DFT results

Cs2ZnMnCl6 in Fm-3m by r2SCAN+U+rVV10 → density of states effective mass for electrons 0.34 m0, effective density of states in the conduction band at 300 K 4.9e+18 cm^-3, CB1–CB2 separation within the CBM spin channel 1.25 eV, valence-band hole effective mass 0.77 m0, density of states effective mass of holes 1.7 m0, hole effective density of states (Nv) at 300 K 5.4e+19 cm^-3